Simulation summary

r2SCAN meta-GGA predicts that La3Au3Sb4 in I-43d (temperature: 900, carriers: holes, doping: 19) has a ratio of the best axis's peak power factor with holes at 900 K by AMSET to the worst axis's at that doping of 1.0, a peak figure of merit with holes at 900 K for an assumed lattice of 1.96, a holes' deformation potential of 1.1 eV and an electronic permittivity, as AMSET was given it of 22.5.